Simulation summary

Task: estimate the HSE06 result for Y2Ni12As7 [P-6] (r2SCAN structure).
Answer: ballistic conductance per unit area across the (0001) plane 0.410 ×10¹⁵ S/m², ballistic conductance per unit area across the (10-10) plane 0.186 ×10¹⁵ S/m², ballistic conductance per unit area across the (11-20) plane 0.187 ×10¹⁵ S/m² and ballistic conductance per unit area across the (10-11) plane 0.389 ×10¹⁵ S/m²

Q: What does r2SCAN give for thorium solute at the Σ11[1-10](113) symmetrical tilt grain boundary in face-centered cubic iridium (segregation site: most compressed Ir, boundary area per solute atom = 0.86 nm²) (remark: this method missed its lab check)?
A: The impurity segregation energy with respect to the substitutional position in bulk Ir (negative = attractive) is -0.03 eV.

Q: What does PBEsol (partly with r²SCAN force constants) + T-matrix and Boltzmann transport give for As on Si's site in beta-Si3N4 [P63/m] (charge +1, no free-carrier scattering, 1e20 defects/cm³, averaged over directions) (remark: the same calculation in r2SCAN missed its lab check on dopants that give free carriers; the defect's scattering is probably a little low; this method makes the pure crystal's conductivity far too high)?
A: The LTC at room temperature with a 20 nm boundary MFP is 18.3 W/mK, the LTC at room temperature with a 100 nm boundary MFP is 36.9 W/mK and the LTC at room temperature with a 1000 nm boundary MFP is 65.5 W/mK.

Q: What does PW6B95-D3(BJ)//ωB97X-D3(BJ) give for the reactant complex of the gas-phase oxidative addition RhCl(CO) + H2O → RhH(OH)Cl(CO) (triplet) (remark: not checked against measurements)?
A: The enthalpy relative to the separated reactants at 298 K is -54.1 kJ mol⁻¹.

Q: What does r2SCAN give for the F_O defect in a-Ga-Zn-O (Ga/Zn = 2/1) (O site originally coordinated by two Ga at 1.85 and 2.03 Å and two Zn at 2.12 and 2.15 Å) (remark: a learned potential made the glass; not checked against measurements; one site in one model; includes a lasting rearrangement of the glass)?
A: The (1+/1−) defect level below the bottom of the conduction band is -0.75 eV.

Q: What does HSE06 on r²SCAN+rVV10 geometries give for sphalerite-structure Al0.83Sc0.17N:Ga (50 at.% of cations) (stress-free, Ga24Al16Sc8N48 SQS supercell, one configuration) (remark: this method missed its lab check)?
A: The calculated E_gap (counting any defect levels) is 4.17 eV.

Task: estimate the HSE06-D3//r²SCAN+rVV10 result for C2H4 adsorbed on amorphous InGaZnO4 with 6.9 OH per nm² (coverage 0.86 per nm², intact) (remark: not checked against measurements; one small patch, and a learned potential made the glass; the surface is metastable, as it has a lower form; a bond of the surface opens).
Answer: electronic adsorption energy ΔE_ads, exothermic negative -0.79 eV

Q: What does rev-vdW-DF2//r²SCAN+rVV10 give for the reaction O-H* + PH2(tBu) → O-PH(tBu)* + H2 (PH2(tBu) = (tert-butyl)phosphine) on a-SiO2 with a surface OH coverage of 4.1 per nm² (1.45 nm² surface unit cell) (remark: r2SCAN+rVV10 missed its lab check on barriers; one patch of a glass that a learned potential made; the slab has a lower form)?
A: The reaction barrier from the adsorbed state is 2.65 eV and the saddle-point energy relative to the isolated reactants is 1.84 eV.

Q: What does optB88-vdW//rev-vdW-DF2 give for surface decomposition of Nb(CH3)2Cl2* to Nb(CH3)2Cl* + Cl* on the Si termination of NbSi2(10-12) (remark: this method puts whole depositions too far uphill; the surface itself rearranges)?
A: The surface reaction energy ΔE, each adsorbate in its own cell is -0.33 eV.

Q: What does LAK on r²SCAN geometries give for C2/m β-Ga2O3 with 4.17% W-for-Ga substitution (1.6×10²¹ dopants per cm³) (uncharged dopants in a regular array, each next to 6 oxygen atoms, r2SCAN lattice as before doping, mirror-only site symmetry, SOC ignored) (remark: not checked against measurements; dopant states pin the Fermi level, so the carrier count is an estimate)?
A: The rms electron–defect scattering matrix element of the dopant multiplied by supercell volume Ω, for q = 0.67 Å⁻¹ at 1.21 eV from the conduction band edge is 48 eV Å³.

Task: estimate the ωB97M-V//ωB97X-D3(BJ) result for the gas-phase dissociation GeF2(NH2)2⁺ → GeF(NH2)2 + F⁺ (remark: not checked against measurements).
Answer: D(0 K) 13.04 eV

Task: estimate the rev-vdW-DF2 result for CH3CH2C(O)CHCHCHCH/Ru(0001).
Answer: q_ads (Bader) -0.93 e, ΔΦ_ads at an area of 1.02 nm² per adsorbate -1.04 eV and wavenumber of the stiffest harmonic adsorbate mode 3050 cm⁻¹